DFT results

orthorhombic GeO4V in No. 59
functional: SOGGA11
largest spin moment on one atom: 0.973 μB